First-principles data

Tl4SnSe8 [R3m], uniaxial strain ∥ [0001]: -1.5% / r²SCAN / lattice parameter along the a axis: 8.193 Å / unit-cell parameter c: 19.60 Å / density ρ: 6.856 g cm⁻³ / average nearest-neighbour interatomic distance: 2.704 Å / minimum distance from Se to its nearest neighbors: 2.658 Å / largest Se–ligand distance in the first coordination shell: 2.937 Å
CdIn2GeBi4 [I-42m] / MACE-MPA-0 (machine-learned potential) / K_0: 32 GPa